As1 Ga1 in F-43m, No. 216, Li interstitial at the perfect screw dislocation, Burgers vector 1/2⟨110⟩, line along ⟨110⟩, core structure: glide set, reconstructed with a double period, one defect per 16.0 Å of line by HSE06 on r²SCAN geometries (remark: not checked against measurements) → most stable charge state at the dislocation core with the Fermi level at mid-gap 0.00 e, thermodynamically stable defect charge state in bulk, midgap Fermi level 1 e, charge transition level ε(+1/0) at the dislocation core, relative to the bulk VBM 0.62 eV, charge transition level ε(0/-1) at the dislocation core, relative to the bulk VBM 0.78 eV
C1 Si1 in F-43m, No. 216, C-site O impurity at the Lomer edge dislocation with Si core, Burgers vector 1/2⟨110⟩, line along ⟨110⟩, glide plane (001), core structure: 5/7 ring, one defect per 12.3 Å of line by HSE06 on r²SCAN geometries (remark: not checked against measurements; the crystal between the cell's cores is strongly sheared) → most stable charge state at the dislocation core with the Fermi level at mid-gap 2 e, thermodynamically stable defect charge state in bulk, midgap Fermi level 2 e, charge transition level ε(+2/+1) at the dislocation core, relative to the bulk VBM 1.62 eV, charge transition level ε(+1/0) at the dislocation core, relative to the bulk VBM 1.89 eV, bulk defect level (+2/+1) above E_v 1.88 eV, bulk defect level (+1/0) above E_v 2.18 eV
Pd atom inserted into amorphous Si3N4, Fermi energy at midgap by DD-PBE0 on r²SCAN geometries (remark: not checked against measurements; a learned potential made the glass; the guest binds to a flaw of the glass in some cells) → thermodynamically stable charge state 0.00 e
Si in Fd-3m, No. 227, palladium on the silicon site at the undissociated screw dislocation, Burgers vector 1/2⟨110⟩, line along ⟨110⟩, core structure: glide set, reconstructed with a double period, one defect per 15.4 Å of line by HSE06 on r²SCAN geometries (remark: not checked against measurements) → most stable charge state at the dislocation core with the Fermi level at mid-gap 0.00 e, thermodynamically stable defect charge state in bulk, midgap Fermi level 0.00 e, bulk defect level (+2/+1) above E_v 0.07 eV, bulk defect level (+1/0) above E_v 0.36 eV, bulk defect level (0/-1) above E_v 0.87 eV
one extra Fe atom in 7% F fluorosilicate glass (SiOF), Fermi energy at midgap by DD-PBE0 on r²SCAN geometries (remark: not checked against measurements; the glass is a bond-switching model) → thermodynamically stable charge state 2 e
Zn atom inserted into amorphous SnO2, Fermi energy at midgap by PBEsol on r²SCAN geometries (remark: not checked against measurements; a learned potential made the glass) → thermodynamically stable charge state 2 e
Ge atom inserted into amorphous AlN, Fermi energy at midgap by DD-PBE0 on r²SCAN geometries (remark: not checked against measurements; a learned potential made the glass; no lower charge was tried) → thermodynamically stable charge state 2 e
Au atom inserted into amorphous Si2N2O, Fermi energy at midgap by r²SCAN (remark: not checked against measurements; a learned potential made the glass; no lower charge was tried) → thermodynamically stable charge state -1 e